Computed values

Compound	Space group	Method	Calculated lowest direct band-gap energy E_dir [eV]
Cd3SSeTe	Imm2, no. 44	sX-LDA	1.011